{"formula": "Ti₂WCo₃AlGe₂", "sg": "Pm", "xc": "PET-OMat-S (machine-learned potential)", "formation energy from the elements [eV/atom]": -0.3}
{"formula": "Mg₃In₂P₄", "sg": "C2/c", "case": "at 6 GPa", "xc": "r²SCAN", "hole effective mass (harmonic mean over directions) [mₑ]": 0.515}